DFT results

We ran PBEsol on TiMoCSn in Pmm2 (at 3 GPa) and found that its a-axis lattice constant is 2.982 Å, its b-axis length is 3.022 Å, its c-axis lattice parameter is 7.462 Å, its density is 6.779 g cm⁻³, its ⟨d_NN⟩ is 2.194 Å and its minimum first-shell distance around Mo is 1.961 Å. We ran PBEsol on KLiBi2O6 in R32 and found that its a-axis lattice constant is 5.745 Å, its c-axis lattice parameter is 14.27 Å, its density is 6.841 g cm⁻³, its ⟨d_NN⟩ is 2.154 Å, its minimum first-shell distance around Bi is 2.092 Å and its longest Bi–neighbour distance in the first coordination sphere is 2.146 Å. When Ni4Ta4Ge7 in I4/mmm is calculated with PBE, the a-axis lattice constant is 13.04 Å and the c-axis lattice parameter is 5.127 Å. In experiments on SiO2 (P3221), a = 4.9, c = 5.397 Å (α-quartz, single crystal) and the density is 2.65 g/cm³ (β-quartz (low-temperature, trigonal), 298 K). We ran PBEsol on quartz (SiO2) in P3221 and found that its a-axis lattice constant is 4.943 Å, its c-axis lattice parameter is 5.435 Å, its density is 2.603 g cm⁻³, its ⟨d_NN⟩ is 1.617 Å, its minimum first-shell distance around Si is 1.617 Å and its longest Si–neighbour distance in the first coordination sphere is 1.620 Å.